Q: What does SG4 give for Sc₄Rh₈Zn₂InGe (C2/m, #12) (remark: doubtful: it includes the strain energy of another functional's geometry)?
A: The formation energy referenced to the R-3m phases of Sc₂Rh₄ZnIn and Sc₂Rh₄ZnGe is -3.120 meV per atom.